Calculated properties

* Ti8Si in I4/mmm, (100) surface, 17.2 Å film: r2SCAN meta-GGA electronic DOS in a window of about ±0.2 eV centered on the Fermi energy 1.135 states/eV per atom
* orthorhombic AlAg4Au(010) in #65, 12.5 Å thick: DFT-LDA electronic DOS in a window of about ±0.2 eV centered on the Fermi energy 0.317 states/eV per atom
* Au2Al in Fm-3m, (110) surface, 4.2 Å film: HSE03 electronic DOS in a window of about ±0.2 eV centered on the Fermi energy 0.286 states/eV per atom
* hexagonal NbTa3C2N2(11-20) in #187, 7.4 Å thick: HSE06 hybrid DFT electronic DOS in a window of about ±0.2 eV centered on the Fermi energy 0.435 states/eV per atom
* tetragonal Pd2ZrLa in #123: AM05 electronic DOS in a window of about ±0.2 eV centered on the Fermi energy 0.995 states/eV per atom, mean Fermi speed 3.661 10⁵ m/s
* Ga in Cmcm, (010) surface, 4.0 Å film: WC (remark: doubtful) electronic DOS in a window of about ±0.2 eV centered on the Fermi energy 0.670 states/eV per atom
* Ir2Rh in Immm, (001) surface, 4.0 Å film: optB86b-vdW electronic DOS in a window of about ±0.2 eV centered on the Fermi energy 1.919 states/eV per atom
* tetragonal Ni2DyP2 in #139: rev-vdW-DF2+U+SOC electronic DOS in a window of about ±0.2 eV centered on the Fermi energy 0.301 states/eV per atom, maximum local spin moment 4.875 μ_B, largest single-atom μ_orb (magnitude) 2.184 μ_B
* PtNi2 in I41/amd, (001) surface, 5.5 Å film: r2SCAN meta-GGA electronic DOS in a window of about ±0.2 eV centered on the Fermi energy 1.152 states/eV per atom, maximum local spin moment 0.987 μ_B
* tetragonal Cu7Ag3(110) in #123, 8.0 Å thick: HSE06 hybrid DFT electronic DOS in a window of about ±0.2 eV centered on the Fermi energy 0.241 states/eV per atom
* tetragonal ordered Mg0.5Zn0.5Pd in #123: DFT-LDA electronic DOS in a window of about ±0.2 eV centered on the Fermi energy 0.270 states/eV per atom, mean Fermi speed 9.156 10⁵ m/s
* rhombohedral Ti2Se3(11-20) in #167, 12.5 Å thick: r2SCAN meta-GGA electronic DOS in a window of about ±0.2 eV centered on the Fermi energy 0.637 states/eV per atom